DFT results

Q: What does DFT (r2SCAN) give for Ca1 Cu2 Mg3 (P6/mmm)?
A: The Drude plasma energy ħΩ_p is 5.18 eV, the Fermi velocity v_F (rms) is 6.96 ×10⁵ m/s, the bulk resistivity × electron mean free path is 13.9 ×10⁻¹⁶ Ω m², the smallest principal plasma frequency is 4.27 eV, the ħω_p (max) is 6.62 eV and the ρλ product along the best axis is 8.95 ×10⁻¹⁶ Ω m².

Task: estimate the DFT (r2SCAN) result for Sc2Ni3IrSi4 (P-4m2).
Answer: Drude plasma energy ħΩ_p 4.49 eV, Fermi velocity v_F (rms) 5.37 ×10⁵ m/s, bulk resistivity × electron mean free path 13.5 ×10⁻¹⁶ Ω m², smallest principal plasma frequency 4.07 eV, ħω_p (max) 4.69 eV and ρλ product along the best axis 12.3 ×10⁻¹⁶ Ω m²

Q: What does DFT (r2SCAN) give for N1 S2 Sc4 (Cmmm)?
A: The Drude plasma energy ħΩ_p is 3.01 eV, the Fermi velocity v_F (rms) is 3.88 ×10⁵ m/s, the bulk resistivity × electron mean free path is 23.7 ×10⁻¹⁶ Ω m², the smallest principal plasma frequency is 1.93 eV, the ħω_p (max) is 3.97 eV and the ρλ product along the best axis is 14.6 ×10⁻¹⁶ Ω m².

Task: estimate the DFT (r2SCAN) result for Ba2 Ni1 Si3 (P-62m).
Answer: Drude plasma energy ħΩ_p 2.69 eV, Fermi velocity v_F (rms) 3.96 ×10⁵ m/s, bulk resistivity × electron mean free path 30.1 ×10⁻¹⁶ Ω m², smallest principal plasma frequency 1.35 eV, ħω_p (max) 4.25 eV and ρλ product along the best axis 13.4 ×10⁻¹⁶ Ω m²

Q: What does DFT (r2SCAN) give for Cr1 Mn1 Si2 Y1 (I-4m2)?
A: The Drude plasma energy ħΩ_p is 2.28 eV, the Fermi velocity v_F (rms) is 3.16 ×10⁵ m/s, the bulk resistivity × electron mean free path is 31.3 ×10⁻¹⁶ Ω m², the smallest principal plasma frequency is 2.20 eV, the ħω_p (max) is 2.43 eV and the ρλ product along the best axis is 26.7 ×10⁻¹⁶ Ω m².

Q: What does DFT (r2SCAN) give for Ca3 P2 Pd7 (Cmmm)?
A: The Drude plasma energy ħΩ_p is 3.63 eV, the Fermi velocity v_F (rms) is 4.08 ×10⁵ m/s, the bulk resistivity × electron mean free path is 17.1 ×10⁻¹⁶ Ω m², the smallest principal plasma frequency is 3.54 eV, the ħω_p (max) is 3.76 eV and the ρλ product along the best axis is 15.8 ×10⁻¹⁶ Ω m².

Task: estimate the DFT (r2SCAN) result for Ba2 In1 Ir2 (C2/c).
Answer: Drude plasma energy ħΩ_p 2.59 eV, Fermi velocity v_F (rms) 3.74 ×10⁵ m/s, bulk resistivity × electron mean free path 30.4 ×10⁻¹⁶ Ω m², smallest principal plasma frequency 1.89 eV, ħω_p (max) 3.32 eV and ρλ product along the best axis 20.2 ×10⁻¹⁶ Ω m²

Q: What does DFT (r2SCAN) give for Ir1 Mg1 Tb4 (F-43m)?
A: The Drude plasma energy ħΩ_p is 1.62 eV, the Fermi velocity v_F (rms) is 1.88 ×10⁵ m/s and the bulk resistivity × electron mean free path is 37.5 ×10⁻¹⁶ Ω m².

Q: What does DFT (r2SCAN) give for As4 Ca1 Pd6 (P-6m2)?
A: The Drude plasma energy ħΩ_p is 3.41 eV, the Fermi velocity v_F (rms) is 3.87 ×10⁵ m/s, the bulk resistivity × electron mean free path is 17.5 ×10⁻¹⁶ Ω m², the smallest principal plasma frequency is 3.04 eV, the ħω_p (max) is 4.06 eV and the ρλ product along the best axis is 13.3 ×10⁻¹⁶ Ω m².

Task: estimate the DFT (r2SCAN) result for Bi2 Rh2 Sc7 (Imm2).
Answer: Drude plasma energy ħΩ_p 2.05 eV, Fermi velocity v_F (rms) 2.37 ×10⁵ m/s, bulk resistivity × electron mean free path 34.2 ×10⁻¹⁶ Ω m², smallest principal plasma frequency 0.70 eV, ħω_p (max) 3.27 eV and ρλ product along the best axis 15.3 ×10⁻¹⁶ Ω m²

Q: What does DFT (r2SCAN) give for LaSc2Ni9 (R-3m)?
A: The Drude plasma energy ħΩ_p is 2.65 eV, the Fermi velocity v_F (rms) is 2.13 ×10⁵ m/s, the bulk resistivity × electron mean free path is 16.8 ×10⁻¹⁶ Ω m², the smallest principal plasma frequency is 2.51 eV, the ħω_p (max) is 2.72 eV and the ρλ product along the best axis is 15.7 ×10⁻¹⁶ Ω m².

Task: estimate the r2SCAN+rVV10 result for Br1 Hg4 (C2/m).
Answer: Drude plasma energy ħΩ_p 4.08 eV, Fermi velocity v_F (rms) 8.68 ×10⁵ m/s, bulk resistivity × electron mean free path 27.6 ×10⁻¹⁶ Ω m², smallest principal plasma frequency 2.76 eV, ħω_p (max) 5.63 eV and ρλ product along the best axis 15.3 ×10⁻¹⁶ Ω m²

Q: What does DFT (r2SCAN) give for In1 Pd1 Sc1 (P-62m)?
A: The Drude plasma energy ħΩ_p is 3.49 eV, the Fermi velocity v_F (rms) is 3.63 ×10⁵ m/s, the bulk resistivity × electron mean free path is 16.9 ×10⁻¹⁶ Ω m², the smallest principal plasma frequency is 2.79 eV, the ħω_p (max) is 4.58 eV and the ρλ product along the best axis is 10.5 ×10⁻¹⁶ Ω m².

Q: What does DFT (r2SCAN) give for Ag3 Ba1 (Pmmn)?
A: The Drude plasma energy ħΩ_p is 4.10 eV, the Fermi velocity v_F (rms) is 6.56 ×10⁵ m/s, the bulk resistivity × electron mean free path is 21.1 ×10⁻¹⁶ Ω m², the smallest principal plasma frequency is 2.02 eV, the ħω_p (max) is 5.22 eV and the ρλ product along the best axis is 14.5 ×10⁻¹⁶ Ω m².

Q: What does DFT (r2SCAN) give for Hf4BSe5 (C2/m)?
A: The Drude plasma energy ħΩ_p is 2.67 eV, the Fermi velocity v_F (rms) is 4.83 ×10⁵ m/s, the bulk resistivity × electron mean free path is 35.8 ×10⁻¹⁶ Ω m², the smallest principal plasma frequency is 1.94 eV, the ħω_p (max) is 3.49 eV and the ρλ product along the best axis is 22.6 ×10⁻¹⁶ Ω m².

Q: What does DFT (r2SCAN) give for Au1 Ga2 Sc1 (P4/mmm)?
A: The Drude plasma energy ħΩ_p is 6.60 eV, the Fermi velocity v_F (rms) is 8.80 ×10⁵ m/s, the bulk resistivity × electron mean free path is 10.2 ×10⁻¹⁶ Ω m², the smallest principal plasma frequency is 6.11 eV, the ħω_p (max) is 6.83 eV and the ρλ product along the best axis is 9.58 ×10⁻¹⁶ Ω m².

Task: estimate the DFT (r2SCAN) result for C1 La6 O1 Sn2 (Fm-3m).
Answer: Drude plasma energy ħΩ_p 3.37 eV, Fermi velocity v_F (rms) 4.47 ×10⁵ m/s and bulk resistivity × electron mean free path 20.1 ×10⁻¹⁶ Ω m²

Q: What does DFT (r2SCAN) give for Ge1 La1 Pd1 Sn1 (Cmcm)?
A: The Drude plasma energy ħΩ_p is 4.14 eV, the Fermi velocity v_F (rms) is 6.23 ×10⁵ m/s, the bulk resistivity × electron mean free path is 19.2 ×10⁻¹⁶ Ω m², the smallest principal plasma frequency is 2.54 eV, the ħω_p (max) is 4.82 eV and the ρλ product along the best axis is 13.8 ×10⁻¹⁶ Ω m².

Q: What does DFT (r2SCAN) give for Ca1 In1 Pd1 Rh1 (F-43m)?
A: The Drude plasma energy ħΩ_p is 4.64 eV, the Fermi velocity v_F (rms) is 5.11 ×10⁵ m/s and the bulk resistivity × electron mean free path is 13.6 ×10⁻¹⁶ Ω m².

Q: What does DFT (r2SCAN) give for Ge4 La3 Pd2 Zn2 (Immm)?
A: The Drude plasma energy ħΩ_p is 2.62 eV, the Fermi velocity v_F (rms) is 3.61 ×10⁵ m/s, the bulk resistivity × electron mean free path is 29.3 ×10⁻¹⁶ Ω m², the smallest principal plasma frequency is 1.71 eV, the ħω_p (max) is 2.99 eV and the ρλ product along the best axis is 19.3 ×10⁻¹⁶ Ω m².

Task: estimate the DFT (r2SCAN) result for La1 Pd1 Si1 (P2_1/c).
Answer: Drude plasma energy ħΩ_p 1.44 eV, Fermi velocity v_F (rms) 2.10 ×10⁵ m/s, bulk resistivity × electron mean free path 54.2 ×10⁻¹⁶ Ω m², smallest principal plasma frequency 1.02 eV, ħω_p (max) 1.62 eV and ρλ product along the best axis 43.1 ×10⁻¹⁶ Ω m²

Task: estimate the DFT (r2SCAN) result for Ga2 In1 Pt9 (P4/mmm).
Answer: Drude plasma energy ħΩ_p 3.81 eV, Fermi velocity v_F (rms) 3.52 ×10⁵ m/s, bulk resistivity × electron mean free path 12.9 ×10⁻¹⁶ Ω m², smallest principal plasma frequency 2.98 eV, ħω_p (max) 4.16 eV and ρλ product along the best axis 11.0 ×10⁻¹⁶ Ω m²

Task: estimate the DFT (r2SCAN) result for Ca2 Mn2 N3 (C2/m).
Answer: Drude plasma energy ħΩ_p 1.87 eV, Fermi velocity v_F (rms) 3.79 ×10⁵ m/s, bulk resistivity × electron mean free path 53.8 ×10⁻¹⁶ Ω m², smallest principal plasma frequency 0.31 eV, ħω_p (max) 3.17 eV and ρλ product along the best axis 18.9 ×10⁻¹⁶ Ω m²

Task: estimate the DFT (r2SCAN) result for NiIr2 (C2/m).
Answer: Drude plasma energy ħΩ_p 3.88 eV, Fermi velocity v_F (rms) 2.53 ×10⁵ m/s, bulk resistivity × electron mean free path 9.22 ×10⁻¹⁶ Ω m², smallest principal plasma frequency 3.15 eV, ħω_p (max) 4.96 eV and ρλ product along the best axis 5.90 ×10⁻¹⁶ Ω m²